Computed values

## Ru2GeZn (space group P4/mmm)
DFT (PBEsol) results
lowest optical phonon frequency at Γ (imaginary shown as negative): 104.3 1/cm
phonon-limited in-plane resistivity ρab at 300 K: 16.43 micro-ohm cm
phonon-limited resistivity along the c axis at 300 K: 19.58 micro-ohm cm
e-ph coupling constant: 0.741
mean free path of electrons at 300 K: 4.105 nm

## InGaSTe2 (space group Cc), -1.5% biaxial strain in the (001) plane, other dimensions held
DFT (PBEsol) results
lowest optical phonon frequency at Γ (imaginary shown as negative): 34.90 1/cm

## Y2GaAlC (space group P4/mmm)
DFT (PBEsol) results
lowest optical phonon frequency at Γ (imaginary shown as negative): 50.19 1/cm

## InTe (space group Fm-3m), -2% uniaxial strain along [111]
DFT (PBEsol) results
lowest optical phonon frequency at Γ (imaginary shown as negative): 90.41 1/cm

## PtAu2Cu (space group Cmmm)
HISS results
lowest optical phonon frequency at Γ (imaginary shown as negative): 48.05 1/cm

## barium zirconium sulfide (space group Cmmm)
DFT (PBEsol) results
lowest optical phonon frequency at Γ (imaginary shown as negative): 34.56 1/cm

## C2BiO3 (space group C2/m), ε_biax = -2.4% in the (100) plane
rVV10 results
lowest optical phonon frequency at Γ (imaginary shown as negative): 22.47 1/cm

## TlCdFBr2 (space group P21/m), +1% biaxial strain in the (001) plane
rVV10 results
lowest optical phonon frequency at Γ (imaginary shown as negative): 34.49 1/cm

## CsPdI3 (space group C2/m)
SevenNet-0 (machine-learned potential) results
remark: doubtful: it relaxed to a cell whose proportions differ from the given one's by over 8%
lowest optical phonon frequency at Γ (imaginary shown as negative): 14.42 1/cm

## Au2Cu2TiS4 (space group I-42m)
HISS results
lowest optical phonon frequency at Γ (imaginary shown as negative): -38.73 1/cm

## Nb4Pt (space group Fmmm)
r2SCAN meta-GGA results
lowest optical phonon frequency at Γ (imaginary shown as negative): 52.46 1/cm

## CaZn2O3 (space group Immm)
MACE-MPA-0 (machine-learned potential) results
lowest optical phonon frequency at Γ (imaginary shown as negative): -120.2 1/cm

## Pd4Zn2CdSn (space group P4/mmm)
PET-OMAD-S (machine-learned potential) results
remark: doubtful: it relaxed to a cell whose proportions differ from the given one's by over 8%
lowest optical phonon frequency at Γ (imaginary shown as negative): 78.37 1/cm

## PtAu4 (space group I4/m), ε_biax = -1.5% in the (100) plane
EAM (force field) results
lowest optical phonon frequency at Γ (imaginary shown as negative): 36.64 1/cm

## LiAgSc2S4 (space group I-4)
r2SCAN meta-GGA results
lowest optical phonon frequency at Γ (imaginary shown as negative): 53.36 1/cm
mean electronic dielectric constant ε∞: 5.133
mean long-wavelength refractive index: 2.266
refractive index difference ne − no: 0.006

## CsRbCa2As2 (space group P4mm)
PET-MAD-S 1.6 (machine-learned potential) results
lowest optical phonon frequency at Γ (imaginary shown as negative): 48.43 1/cm
average κL at 300 K: 1.402 W/(m K)
lattice contribution to the thermal conductivity normal to the c axis at 300 K: 1.788 W/(m K)
c-axis lattice thermal conductivity at 300 K: 0.630 W/(m K)
isotopically pure lattice thermal conductivity κ_pure at 300 K, averaged over x, y and z: 1.418 W/(m K)

## HfZrO4 (space group I-4m2)
r2SCAN meta-GGA results
lowest optical phonon frequency at Γ (imaginary shown as negative): 133.1 1/cm
average κL at 300 K: 15.62 W/(m K)
lattice contribution to the thermal conductivity normal to the c axis at 300 K: 19.42 W/(m K)
c-axis lattice thermal conductivity at 300 K: 8.027 W/(m K)
isotopically pure lattice thermal conductivity κ_pure at 300 K, averaged over x, y and z: 15.75 W/(m K)

## K2Li4LaAcAs4 (space group C2/m)
DFT (PBEsol) results
lowest optical phonon frequency at Γ (imaginary shown as negative): 67.03 1/cm

## YNi4Al (space group Cmmm)
PET-OMat-S (machine-learned potential) results
lowest optical phonon frequency at Γ (imaginary shown as negative): 112.2 1/cm

## AgRhS2 (space group P-3m1)
DFT (PBEsol) results
lowest optical phonon frequency at Γ (imaginary shown as negative): 34.94 1/cm

## Ag4Al3 (space group Immm), ε_biax = +1% in the (001) plane
r2SCAN meta-GGA results
lowest optical phonon frequency at Γ (imaginary shown as negative): 51.56 1/cm

## Ca4N2ClI (space group R-3m)
SevenNet-l3i5 (machine-learned potential) results
lowest optical phonon frequency at Γ (imaginary shown as negative): 53.73 1/cm

## Ba2YAgO4 (space group P4/mmm)
HSE06 hybrid DFT results
lowest optical phonon frequency at Γ (imaginary shown as negative): -44.37 1/cm

## MnCu4In (space group F-43m)
DFT (PBEsol) results
lowest optical phonon frequency at Γ (imaginary shown as negative): 79.19 1/cm